DFT results

Compound & Case & Method & Remark & Stable charge across the gap of Si [e] \\
\hline
Si dangling bond (backed by two O and one Si) with added Cl near the interface of SiO2 on Si(110) & 1.4 Å into the amorphous SiO2 from interface 1 & HISS & one site in one model; shallow levels aren't counted; a lower structure may be missing & 0.00 \\
a Si dangling bond (backed by two N and one O) with added Cl near the interface of Si4O5N2 on Si(001) & 1.9 Å into the amorphous Si4O5N2 from interface 1 & HISS & one site in one model; shallow levels aren't counted; a lower structure may be missing & 0.00 \\
H interstitial close to the Si(001)/Si$_3$N$_4$ interface & 0.2 Å into the Si from interface 2, bonded to 1 N at charge +1, bonded to 1 Si at charge -1 & r2SCAN & one site in one model; shallow levels aren't counted; its depth differs with its charge & 1 \\
H interstitial near the interfaces of HfO$_2$ on SiO$_2$ on Si(110) & 2.3 Å into the amorphous HfO2 from interface 3, the second interface of SiO2 with HfO2, bonded to 1 O at charge +1, bonded to 3 Hf at charge -1 & HISS & one site in one model; shallow levels aren't counted; its depth differs with its charge & 1 \\
an O vacancy near the interface of HfO2 on Si(001) & 1.0 Å into the amorphous HfO2 from interface 2, the lower (001) face of Si against HfO2, at a site bonded to 1 Hf + 1 Si & TASK & one site in one model; shallow levels aren't counted & 0.00 \\